DFT results

rVV10 run on ordered W₀.₇₅Mo₀.₂₅Se₂ [Imm2], ε_[001] = +1.5%, uniaxial finished: maximum first-shell W–neighbour separation r_max = 2.586 Å, average Poisson strain = -0.299 %
MACE-MPA-0 (machine-learned potential) run on YGa₄BN₆ [P3m1] finished: V/N = 11.8 Å³/atom